Computed values

1. KTbMo$_{2}$O$_{8}$ [Pbcn, No. 60]: HSE06 hybrid DFT (remark: 4f levels left out) calculated energy band gap 5.02 eV
2. CsRb3Ag2Bi2 [Pm]: HSE06 hybrid DFT calculated energy band gap 1.32 eV
3. RbSn [I4$_{1}$/acd, No. 142]: r2SCAN meta-GGA calculated energy band gap 1.11 eV
4. RbKBr2 [R-3m]: HSE06 hybrid DFT calculated energy band gap 5.59 eV
5. LiAgSn$_{2}$Cl$_{6}$ [R3, No. 146]: r2SCAN+rVV10 calculated energy band gap 3.63 eV
6. Nb$_{2}$Ge [Pnma, No. 62]: r2SCAN meta-GGA calculated energy band gap 0.00 eV [experiment: Nb2Ge (phase not stated): band gap = 0 eV (a metal, no gap)]
7. Sr2Ca(AsO4)2 [R-3m]: HSE06 hybrid DFT calculated energy band gap 6.15 eV
8. CsNa(NO3)2 [C2/c]: HSE06 hybrid DFT calculated energy band gap 5.38 eV
9. Cd$_{3}$BeSe$_{4}$ [P$\bar{4}$3m, No. 215]: HSE06 hybrid DFT calculated energy band gap 2.12 eV
10. KCu$_{2}$P [I4$_{1}$/amd, No. 141]: HSE06 hybrid DFT calculated energy band gap 1.41 eV
11. Ba$_{5}$Sb$_{3}$H [I4/mcm, No. 140]: r2SCAN+rVV10 calculated energy band gap 0.97 eV
12. K2LiNbO4 [C2/m]: HSE06 hybrid DFT calculated energy band gap 5.80 eV